[ωB97M-V//r²SCAN+rVV10] a-SiO2 slab with 4.1 surface OH per nm², reaction O-H* + Ir(MeCp)(chd) → O-Ir(MeCp)(chd·H)* (Ir(MeCp)(chd) = (1,3-cyclohexadiene)(methylcyclopentadienyl)iridium), A = 1.45 nm² per cell (remark: not checked against measurements; one patch of a glass that a learned potential made; the slab has a lower form): ΔE_rxn (separated reactants → adsorbed products) = -1.02 eV
[transition-state theory on r²SCAN+rVV10] bare (110) face of tungsten, reaction Hf(NMe2)4 → C8H23HfN4* + H* (by C-H scission; Hf(NMe2)4 = tetrakis(dimethylamido)hafnium) at a full inhibitor layer of (3-aminopropyl)triethoxysilane (bound by APTES → SiC7H18NO2* + C2H5O*; 1.3 per nm²), supercell area 1.48 nm², p_gas = 10 Pa (remark: not checked against measurements; the reference layer relaxed to a lower form; with estimated vibrations): log₁₀ of the Arrhenius prefactor for the surface reaction starting from the adsorbed state, in s⁻¹, at 250 °C = 8.5, decadic logarithm of the rate coefficient in s⁻¹ for reaction out of the adsorbed state at 250 °C = -6.1
[transition-state theory on r²SCAN+rVV10] bare (0001) face of cobalt, reaction CoCp(CO)2 → Co(C5H5)(CO)* + CO* (CoCp(CO)2 = dicarbonyl(cyclopentadienyl)cobalt) at a full inhibitor layer of acetylacetone (enol) (bound by Hacac → C5H7O2* + ½ H2; 2.7 per nm²), less one molecule per cell,, supercell area 1.47 nm², p_gas = 10 Pa (remark: not checked against measurements; a structure isn't fully relaxed; from a constrained structure, not a true saddle; with estimated vibrations): log10(k_−1/s⁻¹) for the reverse step at 250 °C = 9.0
[r²SCAN+rVV10] bare (0001) face of ruthenium, bis(cyclopentadienyl)nickel adsorbed on a full inhibitor layer of aniline (bound by aniline → C6H6N* + ½ H2; 1.9 per nm²), less one molecule per cell,, A = 1.57 nm² per cell (remark: not checked against measurements): E_ads of the molecule (negative = bound) = -3.29 eV
[transition-state theory on rev-vdW-DF2//r²SCAN+rVV10] bare (110) face of molybdenum, reaction [C4H9S]* + InMe3 → Me* + [C4H9S]InMe2* (InMe3 = trimethylindium) at a full inhibitor layer of butanethiol (bound by BuSH → C4H9S* + ½ H2; 5.9 per nm²), less one molecule per cell,, supercell area 1.54 nm², p_gas = 10 Pa (remark: not checked against measurements; from a constrained structure, not a true saddle; the top may be a constrained point on the way into the layer; with estimated vibrations): decadic logarithm of the rate coefficient in s⁻¹ for reaction out of the adsorbed state at 250 °C = 3.4
[rev-vdW-DF2//r²SCAN+rVV10] O-covered TiN(111) (1 ML O in the sites the next N layer would occupy), 1/3 of the O carrying H, reaction C5H13O2Si* + H2O → C5H14O3Si + H* at a full inhibitor layer of trimethoxy(propyl)silane (bound by Si(nPr)(OMe)3 + H* → SiC5H13O2* + CH4O; 1.8 per nm²), A = 1.62 nm² per cell (remark: r2SCAN+rVV10 missed its lab check on layers' densities and losses; other bonds change too): energy barrier with respect to the adsorbed state = 2.51 eV, transition-state energy relative to the separated reactants = 1.86 eV, ΔE_rxn (separated reactants → adsorbed products) = -0.11 eV, energy of the separated products relative to the separated reactants = 1.16 eV, E_des of the gaseous product = 1.27 eV
[transition-state theory on ωB97M-V//r²SCAN+rVV10] amorphous Si3N4 with 4.3 NH2 and 4.3 NH per nm², reaction N-H* + Y(MeCp)3 → N-Y(MeCp)2* + MeCpH (Y(MeCp)3 = tris(methylcyclopentadienyl)yttrium), 1.16 nm² cell, gas at 10 Pa (remark: r2SCAN+rVV10 missed its lab check on sticking probabilities; its edge-sharing tetrahedra may be unusually reactive; one patch of a glass that a learned potential made; the reference surface relaxed to a lower form; the slab has a lower form): Arrhenius activation energy for reaction from the adsorbed state (250 °C) = 1.31 eV, decadic logarithm of the rate coefficient in s⁻¹ for reaction out of the adsorbed state at 250 °C = 0.4, log10(k_−1/s⁻¹) for the reverse step at 250 °C = 6.0, log10 of the reactive sticking probability at 250 °C = -4.3
[RPBE//r²SCAN+rVV10] disordered RuO2 layer on Ru(0001), with 3.8 OH per nm² (a model of ruthenium's native oxide), reaction Ru(chd)(CO)3 → Ru(chd)(CO)2* + CO* (Ru(chd)(CO)3 = tricarbonyl(1,3-cyclohexadiene)ruthenium), 1.57 nm² cell (remark: not checked against measurements; its electronic state is in doubt; one patch of a glass that a learned potential made): ΔE_rxn (separated reactants → adsorbed products) = 1.30 eV
[transition-state theory on optB88-vdW//r²SCAN+rVV10] rutile SnO2(110), hydroxylated (terminal OH: 4.7 nm⁻², bridging OH: 4.7 nm⁻²), (cyclopentadienyl)tris(dimethylamido)hafnium adsorbed, A = 1.29 nm² per cell (remark: not checked against measurements; an electron probably moves on adsorption; sensitive to the slab's thickness): Arrhenius activation energy of molecular desorption at 250 °C = 1.05 eV, base-10 logarithm of the rate constant for desorption of the intact molecule in s⁻¹ at 150 °C = 6.5, base-10 logarithm of the rate constant for desorption of the intact molecule in s⁻¹ at 250 °C = 8.9, base-10 logarithm of the rate constant for desorption of the intact molecule in s⁻¹ at 350 °C = 10.5, base-10 logarithm of the rate constant for desorption of the intact molecule in s⁻¹ at 450 °C = 11.6
[optB88-vdW//r²SCAN+rVV10] clean distorted cubic-phase TaN(100), tricarbonyl(2,3-dimethylbutadiene)ruthenium adsorbed, A = 1.54 nm² per cell (remark: not checked against measurements; a structure isn't fully relaxed; includes a rearrangement of the surface; its electronic state is in doubt; the adsorbed molecule has a nearly broken bond; the ideal slab's distortion is peculiar to this cell): E_ads of the molecule (negative = bound) = -3.02 eV
[transition-state theory on rev-vdW-DF2//r²SCAN+rVV10] bare (100) face of copper, bis(ethylcyclopentadienyl)ruthenium adsorbed, A = 1.01 nm² per cell (remark: this method missed its lab check on desorption; crowded by its periodic images): Arrhenius activation energy of molecular desorption at 250 °C = 0.80 eV, base-10 logarithm of the rate constant for desorption of the intact molecule in s⁻¹ at 150 °C = 7.5, base-10 logarithm of the rate constant for desorption of the intact molecule in s⁻¹ at 250 °C = 9.4, base-10 logarithm of the rate constant for desorption of the intact molecule in s⁻¹ at 350 °C = 10.6, base-10 logarithm of the rate constant for desorption of the intact molecule in s⁻¹ at 450 °C = 11.5
[transition-state theory on r²SCAN+rVV10] a-Al2O3 slab with 7.2 surface OH per nm², reaction MoCl5 → MoCl4* + Cl* at a full inhibitor layer of FC6H4NH2 (bound by FC6H4NH2 + OH* → C6H5NF* + H2O; 3.6 per nm²), less one molecule per cell,, supercell area 1.11 nm², p_gas = 10 Pa (remark: not checked against measurements; an unconfirmed saddle; one patch of a glass that a learned potential made; the slab has a lower form; with estimated vibrations): log₁₀ of the Arrhenius prefactor for the surface reaction starting from the adsorbed state, in s⁻¹, at 400 °C = 12.9, decadic logarithm of the rate coefficient in s⁻¹ for reaction out of the adsorbed state at 400 °C = 6.2
[r²SCAN+rVV10] amorphous MoO3 with 4.1 OH/nm² (model of the native oxide on Mo), reaction O-H* + Ru(EtCp)2 → O-Ru(EtCp)* + EtCpH (Ru(EtCp)2 = bis(ethylcyclopentadienyl)ruthenium) at a full inhibitor layer of aniline (bound by aniline + OH* → C6H6N* + H2O; 2.7 per nm²), less one molecule per cell,, A = 1.46 nm² per cell (remark: not checked against measurements; one patch of a glass that a learned potential made): energy of the separated products relative to the separated reactants = 1.24 eV
[optB88-vdW//r²SCAN+rVV10] a-HfO2 with chemisorbed Mo(NtBu)2(NMe2) (OH: 6.7 nm⁻², bound through O, formed from Mo(NtBu)2(NMe2)2 + O-H* with HNMe2 released), H2 adsorbed, A = 2.39 nm² per cell (remark: not checked against measurements; one patch of a glass that a learned potential made; the reference surface relaxed to a lower form): E_ads of the molecule (negative = bound) = -0.10 eV
[r²SCAN+rVV10] amorphous WO3 with an OH density of 4.1 nm⁻², as a model of native W oxide, MoO2Cl2 adsorbed on a full inhibitor layer of trimethoxy(propyl)silane (bound by Si(nPr)(OMe)3 + H* → SiC5H13O2* + CH4O; 2.0 per nm²), A = 1.46 nm² per cell (remark: not checked against measurements; one patch of a glass that a learned potential made): E_ads of the molecule (negative = bound) = -0.73 eV
[transition-state theory on rev-vdW-DF2//r²SCAN+rVV10] wurtzite CoO(0001) with 5.7 bridging OH per nm² (a model of native cobalt oxide), reaction C2H5O* + H2 → EtOH + H* at a full inhibitor layer of ethanol (bound by EtOH + OH* → C2H5O* + H2O; 5.7 per nm²), supercell area 1.40 nm², p_gas = 10 Pa (remark: r2SCAN+rVV10 missed its lab check on layers' densities and losses; includes a rearrangement of the surface; the loss may only thin the layer; the reference surface relaxed to a lower form; this method nearly closes the oxide's gap): base-10 logarithm of the per-site net rate in s⁻¹ at 150 °C, assuming no competing reactions = -3.3, base-10 logarithm of the per-site net rate in s⁻¹ at 250 °C, assuming no competing reactions = -2.1, base-10 logarithm of the per-site net rate in s⁻¹ at 350 °C, assuming no competing reactions = -1.3, base-10 logarithm of the per-site net rate in s⁻¹ at 450 °C, assuming no competing reactions = -0.8